Simulation summary

layer of atomic O on the Si-terminated C49-TiSi2(021) surface, axes a < c < b, 9.8 O atoms/nm² | BEEF-vdW on rescaled rev-vdW-DF2 geometries (remark: the same calculation in rev-vdW-DF2 missed its lab check on pure metals; the real surface would probably be partly covered by its own adatoms; the layer reconstructs the surface, and other reconstructions may be lower) | average O adsorption energy referenced to gaseous H2O less H2, negative if exothermic: -1.20 eV